Simulation summary

[ωB97X-D3(BJ)] gas-phase reaction of RhCl3 with HF giving the oxidative-addition product RhHCl3F (remark: a species has a lower, rearranged form): r_F–H (broken bond, product geometry) = 2.45 Å, Mayer's bond order for the ruptured fluorine-hydrogen bond in the reaction product = 0.00, new Rh–F bond length in the product = 1.85 Å, MBO(Rh–F) for the new bond in the product = 0.77, new Rh–H bond length in the product = 1.48 Å, MBO(Rh–H) for the new bond in the product = 0.93
[ωB97X-D3(BJ)] the reactant complex of the gas-phase oxidative addition Rh(C2H4)(acac) + HF → RhH(C2H4)(acac)F, singlet; acac: acetylacetonate: d(F–H) for the bond broken by the reaction = 0.95 Å, F-H Mayer bond order (bond broken by the reaction) = 0.88, Rh–F separation for the bond created by the reaction = 2.29 Å, Rh–F Mayer BO (bond made in the reaction) = 0.24, Rh–H separation for the bond created by the reaction = 2.34 Å, Rh–H Mayer BO (bond made in the reaction) = 0.00